Simulation summary

| Crystal | Symmetry | Case | Method | Result |
|---|---|---|---|---|
| CsRbO | F-43m | - | MACE-MPA-0 (machine-learned potential) | energy of mixing ΔE_mix (reference states: Rb2O and Cs2O, both in space group Fm-3m) 21.82 meV/atom |
| Ti2AlCu | P4/mmm | neutral N_i, 32 atoms/cell | LDA | DOS near EF (about ±0.4 eV) 0.889 states/eV per atom |
| zinc-blende SiGe | F-43m | neutral V_Si, 32-atom supercell, Ge-rich conditions | MACE-MPA-0 (machine-learned potential) | formation energy 2.07 eV |
| Sr2ScVO6 | I4/m | neutral antisite vanadium on the Sr sublattice, supercell size: 30 atoms, reference: pure elements | PBEsol | formation energy 3.46 eV |